According to DFT-HSE06, Bi2TcO5 [No. 12] has a calculated density of 8.31 g/cm3.

At the r2SCAN+U level, Sr2VO4 [No. 139] shows a calculated bandgap energy of 0.9 eV.